Simulation summary

[binary-encounter-Bethe (BEB) theory on G0W0 levels//ωB97X-D3(BJ)] gaseous Co(CO)(NO)(SMe2), name: carbonyl(dimethyl sulfide)(nitrosyl)cobalt (remark: not checked against measurements; spin-contaminated): total cross section for ionization by electron impact at 50 eV = 18.6 Å², total cross section for ionization by electron impact at 70 eV = 20.2 Å², total cross section for ionization by electron impact at 100 eV = 20.4 Å², total cross section for ionization by electron impact at 200 eV = 17.3 Å², total cross section for ionization by electron impact at 500 eV = 10.9 Å², total cross section for ionization by electron impact at 1000 eV = 6.80 Å²
[binary-encounter-Bethe (BEB) theory on G0W0 levels//ωB97X-D3(BJ)] gaseous Y(NH2)(NEtMe)2, name: amidobis(ethylmethylamido)yttrium (remark: not checked against measurements): total cross section for ionization by electron impact at 50 eV = 30.7 Å², total cross section for ionization by electron impact at 70 eV = 32.1 Å², total cross section for ionization by electron impact at 100 eV = 31.1 Å², total cross section for ionization by electron impact at 200 eV = 24.4 Å², total cross section for ionization by electron impact at 500 eV = 14.2 Å², total cross section for ionization by electron impact at 1000 eV = 8.58 Å²
[binary-encounter-Bethe (BEB) theory on G0W0 levels//ωB97X-D3(BJ)] gaseous Mn(EtCp)2, name: bis(ethylcyclopentadienyl)manganese (remark: not checked against measurements; a ground state's spin is unsure): total cross section for ionization by electron impact at 50 eV = 39.0 Å², total cross section for ionization by electron impact at 70 eV = 41.1 Å², total cross section for ionization by electron impact at 100 eV = 40.0 Å², total cross section for ionization by electron impact at 200 eV = 32.0 Å², total cross section for ionization by electron impact at 500 eV = 19.0 Å², total cross section for ionization by electron impact at 1000 eV = 11.6 Å²
[binary-encounter-Bethe (BEB) theory on G0W0 levels//ωB97X-D3(BJ)] gaseous Te(iPr), name: isopropyltellurium (remark: not checked against measurements; a structure keeps a stray imaginary mode): total cross section for ionization by electron impact at 50 eV = 14.5 Å², total cross section for ionization by electron impact at 70 eV = 14.7 Å², total cross section for ionization by electron impact at 100 eV = 13.7 Å², total cross section for ionization by electron impact at 200 eV = 10.3 Å², total cross section for ionization by electron impact at 500 eV = 5.81 Å², total cross section for ionization by electron impact at 1000 eV = 3.46 Å²
[binary-encounter-Bethe (BEB) theory on G0W0 levels//ωB97X-D3(BJ)] gaseous HfMe(OMe), name: methoxo(methyl)hafnium (remark: not checked against measurements): total cross section for ionization by electron impact at 50 eV = 14.0 Å², total cross section for ionization by electron impact at 70 eV = 14.3 Å², total cross section for ionization by electron impact at 100 eV = 13.6 Å², total cross section for ionization by electron impact at 200 eV = 10.6 Å², total cross section for ionization by electron impact at 500 eV = 6.15 Å², total cross section for ionization by electron impact at 1000 eV = 3.72 Å²
[binary-encounter-Bethe (BEB) theory on G0W0 levels//ωB97X-D3(BJ)] gaseous CuCp, name: (cyclopentadienyl)copper (remark: not checked against measurements): total cross section for ionization by electron impact at 50 eV = 14.7 Å², total cross section for ionization by electron impact at 70 eV = 15.8 Å², total cross section for ionization by electron impact at 100 eV = 15.8 Å², total cross section for ionization by electron impact at 200 eV = 13.4 Å², total cross section for ionization by electron impact at 500 eV = 8.52 Å², total cross section for ionization by electron impact at 1000 eV = 5.39 Å²
[binary-encounter-Bethe (BEB) theory on Hartree-Fock orbitals with an ωB97M-V threshold] gaseous Mg(NH2)(NHtBu), name: amido(tert-butylamido)magnesium (remark: not checked against measurements): total cross section for ionization by electron impact at 50 eV = 17.5 Å², total cross section for ionization by electron impact at 70 eV = 18.5 Å², total cross section for ionization by electron impact at 100 eV = 17.9 Å², total cross section for ionization by electron impact at 200 eV = 14.1 Å², total cross section for ionization by electron impact at 500 eV = 8.22 Å², total cross section for ionization by electron impact at 1000 eV = 4.97 Å²
[binary-encounter-Bethe (BEB) theory on G0W0 levels//ωB97X-D3(BJ)] gaseous Zr(SH)2, name: bis(sulfanyl)zirconium (remark: not checked against measurements; a ground state's spin is unsure): total cross section for ionization by electron impact at 50 eV = 14.9 Å², total cross section for ionization by electron impact at 70 eV = 14.8 Å², total cross section for ionization by electron impact at 100 eV = 13.7 Å², total cross section for ionization by electron impact at 200 eV = 10.1 Å², total cross section for ionization by electron impact at 500 eV = 5.66 Å², total cross section for ionization by electron impact at 1000 eV = 3.36 Å²
[binary-encounter-Bethe (BEB) theory on G0W0 levels//ωB97X-D3(BJ)] gaseous SiEt(NMe2)2, name: bis(dimethylamido)(ethyl)silicon (remark: not checked against measurements): total cross section for ionization by electron impact at 50 eV = 26.2 Å², total cross section for ionization by electron impact at 70 eV = 27.4 Å², total cross section for ionization by electron impact at 100 eV = 26.4 Å², total cross section for ionization by electron impact at 200 eV = 20.6 Å², total cross section for ionization by electron impact at 500 eV = 11.9 Å², total cross section for ionization by electron impact at 1000 eV = 7.17 Å²
[binary-encounter-Bethe (BEB) theory on G0W0 levels//ωB97X-D3(BJ)] gaseous InH(OiPr), name: hydrido(isopropoxo)indium (remark: not checked against measurements): total cross section for ionization by electron impact at 50 eV = 14.8 Å², total cross section for ionization by electron impact at 70 eV = 15.7 Å², total cross section for ionization by electron impact at 100 eV = 15.4 Å², total cross section for ionization by electron impact at 200 eV = 12.5 Å², total cross section for ionization by electron impact at 500 eV = 7.54 Å², total cross section for ionization by electron impact at 1000 eV = 4.63 Å²
[binary-encounter-Bethe (BEB) theory on G0W0 levels//ωB97X-D3(BJ)] gaseous Ir(CO)(PH3), name: carbonyl(phosphine)iridium (remark: not checked against measurements): total cross section for ionization by electron impact at 50 eV = 15.9 Å², total cross section for ionization by electron impact at 70 eV = 16.4 Å², total cross section for ionization by electron impact at 100 eV = 15.7 Å², total cross section for ionization by electron impact at 200 eV = 12.3 Å², total cross section for ionization by electron impact at 500 eV = 7.20 Å², total cross section for ionization by electron impact at 1000 eV = 4.36 Å²
[binary-encounter-Bethe (BEB) theory on G0W0 levels//ωB97X-D3(BJ)] gaseous TiO(OH), name: hydroxooxotitanium (remark: not checked against measurements): total cross section for ionization by electron impact at 50 eV = 7.58 Å², total cross section for ionization by electron impact at 70 eV = 8.22 Å², total cross section for ionization by electron impact at 100 eV = 8.28 Å², total cross section for ionization by electron impact at 200 eV = 7.00 Å², total cross section for ionization by electron impact at 500 eV = 4.35 Å², total cross section for ionization by electron impact at 1000 eV = 2.70 Å²
[binary-encounter-Bethe (BEB) theory on G0W0 levels//ωB97X-D3(BJ)] gaseous Ga(Me-amd), name: (N,N'-dimethylacetamidinato)gallium (remark: not checked against measurements): total cross section for ionization by electron impact at 50 eV = 18.5 Å², total cross section for ionization by electron impact at 70 eV = 19.4 Å², total cross section for ionization by electron impact at 100 eV = 18.9 Å², total cross section for ionization by electron impact at 200 eV = 15.2 Å², total cross section for ionization by electron impact at 500 eV = 9.13 Å², total cross section for ionization by electron impact at 1000 eV = 5.64 Å²
[binary-encounter-Bethe (BEB) theory on G0W0 levels//ωB97X-D3(BJ)] gaseous InMe(SMe), name: (methanethiolato)(methyl)indium (remark: not checked against measurements): total cross section for ionization by electron impact at 50 eV = 15.3 Å², total cross section for ionization by electron impact at 70 eV = 15.7 Å², total cross section for ionization by electron impact at 100 eV = 14.9 Å², total cross section for ionization by electron impact at 200 eV = 11.6 Å², total cross section for ionization by electron impact at 500 eV = 6.81 Å², total cross section for ionization by electron impact at 1000 eV = 4.14 Å²
[binary-encounter-Bethe (BEB) theory on G0W0 levels//ωB97X-D3(BJ)] gaseous Hf(OEt), name: ethoxohafnium (remark: not checked against measurements): total cross section for ionization by electron impact at 50 eV = 14.3 Å², total cross section for ionization by electron impact at 70 eV = 14.4 Å², total cross section for ionization by electron impact at 100 eV = 13.6 Å², total cross section for ionization by electron impact at 200 eV = 10.5 Å², total cross section for ionization by electron impact at 500 eV = 6.08 Å², total cross section for ionization by electron impact at 1000 eV = 3.67 Å²
[binary-encounter-Bethe (BEB) theory on G0W0 levels//ωB97X-D3(BJ)] gaseous RuCp(SiH3)(CO), name: carbonyl(cyclopentadienyl)(silyl)ruthenium (remark: not checked against measurements): total cross section for ionization by electron impact at 50 eV = 25.2 Å², total cross section for ionization by electron impact at 70 eV = 26.4 Å², total cross section for ionization by electron impact at 100 eV = 25.5 Å², total cross section for ionization by electron impact at 200 eV = 20.2 Å², total cross section for ionization by electron impact at 500 eV = 11.9 Å², total cross section for ionization by electron impact at 1000 eV = 7.18 Å²